DFT results

amorphous InGaZnO4, O atom (bonded to 4 In; 3.59 Å from the defect) at an O vacancy (charge 0; the missing O was bonded to 1 In and 2 Zn; nearest metals Zn at 1.9 Å, In at 1.9 Å, Zn at 2.3 Å, Ga at 2.8 Å and Ga at 3.0 Å) by r2SCAN (remark: not checked against measurements; a learned potential made the glass; with the core hole its sign may differ) => initial-state O 1s binding-energy shift (relative to its element's mean in the defect-free film) -0.20 eV, initial-state O 1s binding-energy shift (relative to the same atom without the defect) -0.20 eV